Simulation summary

| compound | space group | functional | result |
|---|---|---|---|
| trigonal CsW3Br3Cl4 | P-31c | r2SCAN+U+rVV10 | electrons per atom (filled shells, Cl 3p) 5.3; band centre from the valence band top (filled shells, Cl 3p) -4.33 eV |
| monoclinic RbCeSn2Cl8 | C2/m | r2SCAN+U | energy of formation -1.81 eV per atom |